| formula | space group | functional | lowest plasmon energy (best-conducting or mean polarization) [eV] |
|---|---|---|---|
| intermetallic SrTl4 | I4/mmm | r2SCAN, for the best-conducting or the mean polarisation | 9.96 |